1. portlandite CaH2O2, sheet, 2-layer stack: PBEsol+D3(BJ) calculated direct band gap 3.755 eV